Simulation summary

Calculations on Zr<sub>2</sub>GeN<sub>4</sub> (space group Pnma) with HSE06 yield an energy of formation of -1.11 eV per atom.
With r2SCAN+rVV10, we obtain for IrIBr2 (space group C2/m) (no spin) an energy of formation of -0.32 eV per atom.
With r²SCAN, we obtain for Sr2SmMgN3 (space group C2/m) an energy of formation of -1.01 eV per atom.
Calculations on Li2Mg2Rh2B (space group I4/mmm) with r²SCAN yield an energy of formation of -0.23 eV per atom.
Calculations on Ge<sub>3</sub>Sb<sub>16</sub>Se<sub>30</sub> (space group P3m1) with r2SCAN+rVV10 yield an energy of formation of -0.20 eV per atom.
Calculations on PdRu2O4 (space group P1) with r²SCAN yield an energy of formation of -0.74 eV per atom.
With r²SCAN, we obtain for Mo (space group P4<sub>1</sub>32) (spin polarization neglected) an energy of formation of 0.36 eV per atom.
Calculations on rock-salt NaCl (space group Fm-3m) with r2SCAN+rVV10 yield an energy of formation of -2.15 eV per atom. As measured, it has a formation enthalpy of -414 kJ/mol (298 K).
Calculations on MgMn<sub>3</sub>Te<sub>6</sub> (space group P-31c) with r²SCAN yield an energy of formation of -0.51 eV per atom.
With r²SCAN, we obtain for LaNdCo2 (space group R3m) an energy of formation of -0.03 eV per atom.
Calculations on Ag<sub>3</sub>CuTeS (space group I4<sub>1</sub>md) with HSE06+D3 yield an energy of formation of -0.08 eV per atom.
With r²SCAN, we obtain for ScZrN (space group P6<sub>3</sub>mc) an energy of formation of -1.42 eV per atom.
With r2SCAN+rVV10, we obtain for HfCO4 (space group P-1) an energy of formation of -2.56 eV per atom.
Calculations on NiGa<sub>3</sub>O<sub>3</sub> (space group P321) with r²SCAN yield an energy of formation of -1.56 eV per atom.
With r²SCAN, we obtain for VO (space group Pm-3m) an energy of formation of -2.20 eV per atom. When VO (face-centred cubic, Fm-3m) is measured, the formation enthalpy is -431.8 kJ/mol (298 K).
Calculations on Fe<sub>7</sub>Pt<sub>4</sub>Ga (space group Pmmm) with r²SCAN yield an energy of formation of -0.26 eV per atom.